Simulation summary

Q: What does r2SCAN on HSE06 geometries give for an aluminum–nitrogen defect pair ($\mathrm{Al_{Ga}}$–$\mathrm{N_{O}}$) in InGaZnO$_4$ in P2/m (Ga and Zn ordered in rows, charge +2, spin 1/2, on the O site with 2 Ga and 2 Zn at a mean 1.99 Å, about Cs symmetry, nucleus: Al with 4 O at 1.76 to 2.04 Å and 1 N at 1.85 Å, part of the defect, 1.85 Å from the atom with the most spin) (remark: the sign means little, as η is near 1)?
A: The aluminum-27 nuclear quadrupole coupling eQV_zz/h is 6.54 MHz.

Q: What does r2SCAN on r2SCAN+rVV10 geometries give for a freestanding anatase (I41/amd) TiO$_2$ (110) slab with 8 cation layers (no adsorbates) (remark: not checked against measurements; these methods wrongly put other TiO2 phases below rutile)?
A: The E − E$_{bulk}$(rutile, P42/mnm) is 476.9 meV per cation and the bulk transformation energy from rutile (P42/mnm) to the polymorph from which the slab was cut is -42.5 meV per cation.

Task: estimate the r2SCAN on r2SCAN+rVV10 geometries result for a Hf atom (in C7H11HfN; bonded to N and 5 C, and to 2 O of the surface) of the adsorbed product of the step O-H* + O-Hf(C5H5)(NMe2)2* → (O)2Hf(C5H5)(NMe2)* + HNMe2 (earlier: HfCp(NMe2)3 binds at O-H and loses NMe2 as HNMe2) on hydroxylated monoclinic ZrO2(-111), with 4.5 bridging OH per nm² (coverage 0.75 per nm²) (remark: the product may have lower forms).
Answer: ground-state Bader charge of Hf 2.37 e, Bader charge on core-ionised Hf, counting the hole's positive charge 2.40 e and number of electrons gained by the adsorbate on core-hole formation from Bader analysis, which overestimates the charge transfer 0.45

Q: What does LAK with a full core hole on r2SCAN geometries give for an O atom (neighbours In at 2.13 Å (which has 5 O), In at 2.15 Å (6 O), In at 2.23 Å (6 O), In at 2.35 Å (6 O)) in a-In$_2$O$_3$ (quenched, defect-free, sample ID 1, 1 eV broadening applied, energy calibrant: measured ZnO peak) (remark: not checked against measurements; a learned potential made the glass)?
A: The σ$_{peak}$ (O K-edge absorption, 1st of 2 peaks) is 0.95 Mb and the O K-edge XAS intensity at the top of peak 2 of 2 (as a cross section) is 0.87 Mb.